Calculated properties

Compound; Case; Method; d_NN(Ce–C) at q = -1 [Å]; Cerium displacement from the lattice site in the -1 charge state [Å]
cubic diamond (C); substitutional Ce atom (Ce_C); r2SCAN; 1.99; 0.05